ordered Rb0.5K1.5TeO3 (space group P321)
functional: r2SCAN
electric field gradient Vzz at Rb: -5.36 ×10²¹ V/m²
(Vxx − Vyy)/Vzz at the Rb site: 0.00
unsigned quadrupole coupling constant (QCC) of Rb: 17.3 MHz
Rb NQR frequency ν_NQR (highest line): 8.65 MHz
electric field gradient Vzz at Te: -38.4 ×10²¹ V/m²
(Vxx − Vyy)/Vzz at the Te site: 0.00

NH4VO3 (space group Pbcm)
functional: r²SCAN+rVV10 shifted to the HSE06 gap
real part of the refractive index for E ∥ a at 589 nm: 1.98
refractive index nb at 589 nm: 1.98
RI at 589 nm (along c): 1.84
experimental value: refractive index = 1.9 (at 589 nm, middle principal value), refractive index = 1.925 (at 589 nm, greatest principal value)

LaPt (space group Cmcm)
functional: r2SCAN
interband ε2 averaged over 800–2500 nm: 14

C12H8N4S (space group C2/c)
functional: r²SCAN+rVV10
energy above the ground-state hull: 266 meV per atom
cohesive energy: 5.25 eV atom⁻¹
calculated density: 1.61 g/cc

NH4KI2 (space group I4_1/amd)
functional: r2SCAN
average atomic basin volume of potassium from Bader analysis: 24.3 Å^3
average atomic basin volume of nitrogen from Bader analysis: 15.6 Å^3
average atomic basin volume of hydrogen from Bader analysis: 3.7 Å^3
average atomic basin volume of iodine from Bader analysis: 64.1 Å^3

Ba3RhN3 (space group P63/m)
functional: r2SCAN
electric field gradient Vzz at Ba: 16.0 ×10²¹ V/m²
(Vxx − Vyy)/Vzz at the Ba site: 0.07
unsigned quadrupole coupling constant (QCC) of Ba: 91.1 MHz
Ba NQR frequency ν_NQR (highest line): 45.6 MHz
electric field gradient Vzz at Rh: -12.2 ×10²¹ V/m²
(Vxx − Vyy)/Vzz at the Rh site: 0.00

ordered SnTe0.2S0.8 (space group C2/m)
functional: HSE06
computed band gap with SOC: 0.00 eV

MnRu3Al4 (space group I4/mmm), 99Ru Mössbauer spectrum
functional: r2SCAN
average isomer shift relative to Ru metal: -0.39 mm/s